crystal; symmetry; functional; lowest optical-branch frequency at the BZ center (negative for an imaginary mode) [cm^-1]
monoclinic WO3; P21/c; B3LYP; 35.38